Crystal  System  Functional  Quadrupole coupling eQVzz/h of ⁶⁷Zn [MHz]  Net spin on the atom (in its Voronoi cell) [electrons]
zinc oxide (ZnO)  rhenium on the zinc site, charge +2, spin 3/2, about Cs symmetry, nucleus: Zn with 4 O at 1.90 to 2.15 Å, 3.02 Å from the atom with the most spin  DD-PBE0 on HSE06 geometries  36.9  0.009